DFT (PBEsol) gives CaNi4AsP2 in P4/mmm a mean density of states in a window of roughly ±0.4 eV centred on E_F of 0.635 states/eV per atom.
r²SCAN+SOC predicts that Nb4Mo8Ir3Rh in Cm has a mean density of states in a window of roughly ±0.4 eV centred on E_F of 0.975 states/eV per atom.
HSE06 hybrid DFT gives lithium substituting for zirconium (Li_{Zr}) (3-fold site) in hexagonal ZrO in P-62m (sublattice concentration 1/18) a mean density of states in a window of roughly ±0.4 eV centred on E_F of 0.188 states/eV per atom.
HSE06 hybrid DFT predicts that Nb substituting for V in Ta2V3Co in R-3m (1 in 12) has a mean density of states in a window of roughly ±0.4 eV centred on E_F of 0.754 states/eV per atom.
HSE12s gives chromium on a lattice site (Cr_{Ni}) in γ-Ni (sublattice concentration 1/27) (remark: doubtful: the cells may be in different spin or electronic states, so their differences needn't come from the stated change) a mean density of states in a window of roughly ±0.4 eV centred on E_F of 0.233 states/eV per atom, a near-E_F spin polarization of -27.50 %, a total spin magnetic moment of the cell of 27.49 μ_B and a largest on-site spin moment of 3.325 μ_B.
DFT (PBEsol) predicts that a neutral interstitial hydrogen atom (H_{i}) in Ga5AlSn in P4/mmm (28 atoms per supercell) has a mean density of states in a window of roughly ±0.4 eV centred on E_F of 0.388 states/eV per atom.
HISS gives LaTi2Ir2 in I4/mmm a mean density of states in a window of roughly ±0.4 eV centred on E_F of 0.758 states/eV per atom.
r²SCAN+rVV10 predicts that neutral antisite boron on the nickel sublattice (B_{Ni}) in ScIr2NiB in P4/mmm (30 atoms per supercell) has a mean density of states in a window of roughly ±0.4 eV centred on E_F of 0.302 states/eV per atom.
HSE06 hybrid DFT predicts that Ba2MgZn3Ga4 in C222 has a mean density of states in a window of roughly ±0.4 eV centred on E_F of 0.442 states/eV per atom.
DFT (PBEsol) gives Rh2B in Pnma a mean density of states in a window of roughly ±0.4 eV centred on E_F of 0.806 states/eV per atom.
vdW-DF-C09 gives gold substituting for palladium (Au_{Pd}) in Y3PdAg2 in P4/mmm (sublattice concentration 1/4) a mean density of states in a window of roughly ±0.4 eV centred on E_F of 0.772 states/eV per atom.
HSE06 hybrid DFT predicts that copper substituting for gold (Cu_{Au}) in BaAu2Sn in P6_3/mmc (6.25% Cu doping) has a mean density of states in a window of roughly ±0.4 eV centred on E_F of 0.366 states/eV per atom.
DFT (PBEsol) predicts that the neutral carbon vacancy (V_{C}) (site 1 of 2) in Nb3AlC2N2 in P3m1 (32 atoms per supercell) has a mean density of states in a window of roughly ±0.4 eV centred on E_F of 0.488 states/eV per atom.
HSE06 hybrid DFT gives copper substituting for rhodium (Cu_{Rh}) (site 2 of 3) in Ru11Rh3 in P3m1 (11.1% Cu doping) (remark: doubtful: the differences between the cells may be largely numerical noise or rounding) a mean density of states in a window of roughly ±0.4 eV centred on E_F of 0.717 states/eV per atom.
r2SCAN meta-GGA gives WZnAl2 in I-4m2 a mean density of states in a window of roughly ±0.4 eV centred on E_F of 0.152 states/eV per atom.
HSE06 hybrid DFT predicts that silicon substituting for tin (Si_{Sn}) (site 4 of 4) in Au5Cu3Sn8 in P-3m1 (sublattice concentration 1/24) has a mean density of states in a window of roughly ±0.4 eV centred on E_F of 0.301 states/eV per atom.